Task: estimate the hybrid DFT (HSE06) result for the (100) surface of BeCd2SeTe2 in I-4m2 (4.2 Å film).
Answer: electron affinity (EA) 3.15 eV